Simulation summary

Within DFT (PBEsol), As replacing Se (As(Se)) (site 3 of 4) in CsTi5Se8 (C2/m) (1 in 16) is found to have a density of states within about 0.4 eV of the Fermi level of 0.637 states/eV per atom.
The (100) surface of Ti6MoCu (I4/mmm) (4.3 Å film) was studied in r2SCAN meta-GGA, where its work function equals 4.10 eV.